Calculated properties

(100) orthorhombic cadmium selenate surface [Pmn2₁, no. 31], film thickness 13.1 Å / r2SCAN meta-GGA / surface formation energy: 0.45 J/m2
Mo7Ag [P4/mmm], neutral Mo vacancy (site 1 of 3), 32-atom cell, Mo-rich / DFT (PBEsol) / E_f: 1.93 eV
hexagonal Ti₆SnGePt [P6̄, no. 174] / DFT (PBEsol) / N(E) within ~0.4 eV of E_F: 1.018 states/eV per atom / alloy formation enthalpy from the P6̄2m parent compounds Ti₆Ge₂Pt and Ti₆Sn₂Pt: -5.292 meV/atom
trigonal YIrBi [P31m, no. 157], Sc atom occupying an Y lattice site (ScY), 1/9 substitution / r2SCAN+SOC (remark: doubtful: it includes the strain energy of another functional's geometry) / substitution energy: 0.32 eV
YNi4In [F-43m], neutral Ni vacancy, 24-atom cell / HISS / N(E) within ~0.4 eV of E_F: 0.426 states/eV per atom
orthorhombic TaW₃Mo [Fmm2, no. 42] / WC / N(E) within ~0.4 eV of E_F: 0.476 states/eV per atom
tetragonal Co₂ZnGe [P4/mmm, no. 123], Cu atom occupying a Co lattice site (CuCo), 1/16 substitution / PBEsol+DMFT / maximum PM-phase persistent d-shell moment: 0.241 Bohr magnetons / largest instantaneous d-shell magnetic moment: 1.357 Bohr magnetons
B2 CoAl [Pm-3m] / r2SCAN meta-GGA / bulk modulus B: 200 GPa; vs experimental value: bulk modulus 162 GPa (CsCl type)